Calculated properties

A Si atom (bonded to 1 H at 1.48 Å, 1 N at 1.77 Å and 2 C at 1.91 to 1.92 Å; 3.4 Å from the defect's centre; 0.7 Å into the 4H-SiC from the interface) at interstitial H (charge +1; at the interface) in a stack of nitrided SiO2 on 4H-SiC(11-20) was studied in r2SCAN ΔSCF on HSE06 geometries (remark: atoms' shifts narrowly missed their lab check; one small model of the interface; the frozen core made Si's shifts 12% too large in test molecules), where its Si 2p core-level shift (CLS) referenced to the average binding energy inside the 4H-SiC with the defect absent equals 1.00 eV.
A Si atom (bonded to 1 F at 1.60 Å and 3 Si at 2.32 to 2.34 Å; bonded to the added F; 1.1 Å into the Si from the interface) at a Si dangling bond (backed by three Si, a model of the Pb1 centre) with added F (charge 0; 0.4 Å into the Si from the interface) in a stack of Si4O5N2 film on the Si(001) substrate was studied in HSE06 ΔSCF (remark: atoms' shifts narrowly missed their lab check; one small model of the interface; the frozen core made Si's shifts 12% too large in test molecules), where its Si 2p CLS vs. the same atom with the defect absent equals 1.06 eV.